Simulation summary

- bixbyite La2O3, N-on-O substitution (N_{O}): r2SCAN with HSE06 band edges (remark: this method missed its lab check on levels) zero-phonon line energy E_ZPL for capture of an electron by the defect with charge 0 2.73 eV, lattice reorganization energy λ (e⁻ capture, initial q = 0) 0.91 eV, mean energy of the phonons coupled to electron capture by a center of charge 0 45 meV, lower-bound estimate of the Huang–Rhys parameter S for electron trapping in charge state 0 20.2, classical electron capture barrier ΔE_b (initial charge 0) 0.91 eV, emission FWHM at room temperature for electron capture in charge state 0 0.57 eV
- cubic Sc2O3, interstitial Ni atom (Ni_{i}): HSE06 (remark: a lower state may be missing; this method missed its lab check on levels) ZPL energy for hole capture by the +1 charge state 3.24 eV, relaxation energy E_rel (hole capture, initial charge +1) 1.29 eV, average phonon energy for hole capture in charge state +1 65 meV, lower limit of the Huang-Rhys parameter for hole capture at q = +1 19.9, classical barrier ΔE_b for non-radiative hole capture in the +1 charge state 0.74 eV, luminescence band maximum for radiative capture of a hole by the defect with charge +1 1.95 eV
- Ga3AlP4 (P-43m), O on P's site, an ordered alloy: HSE06 (remark: a charge may not be stable; this method missed its lab check on levels) ZPL energy for hole capture by the 0 charge state 1.47 eV, relaxation energy E_rel (hole capture, initial charge 0) 0.45 eV, average phonon energy for hole capture in charge state 0 31 meV, lower limit of the Huang-Rhys parameter for hole capture at q = 0 14.4, classical barrier ΔE_b for non-radiative hole capture in the 0 charge state 0.59 eV, luminescence band maximum for radiative capture of a hole by the defect with charge 0 1.02 eV
- cubic SrTiO3 (Pm-3m, No. 221), vanadium-on-Sr substitution: DD-RSH-CAM (remark: this method missed its lab check on levels) zero-phonon line energy E_ZPL for capture of an electron by the defect with charge +2 2.47 eV, lattice reorganization energy λ (e⁻ capture, initial q = +2) 1.93 eV, mean energy of the phonons coupled to electron capture by a center of charge +2 71 meV, classical electron capture barrier ΔE_b (initial charge +2) 0.04 eV